| crystal | system | method | remark | result |
|---|---|---|---|---|
| *MoO$_2$Cl$_2$ → *MoO$_2$Cl + *Cl on Mo(110) predosed with silicon to 10.7 atoms nm⁻² | in-plane cell area 1.12 nm² | rev-vdW-DF2 | this method missed its lab check on clean surfaces' barriers | energy of the transition state relative to the gas-phase reactant -1.81 eV; energy of the transition state less that on the clean surface, both relative to the gas 2.68 eV |
| reaction Ru(EtCp)(dmpd)* → Ru(EtCp)* + dmpd* on Ru(0001) | dmpd: 2,4-dimethylpentadienyl | r2SCAN+rVV10//rev-vdW-DF2 | the same calculation in rev-vdW-DF2 missed its lab check; only an estimate, as no saddle converged | energy of the transition state relative to the gas-phase reactant -1.10 eV |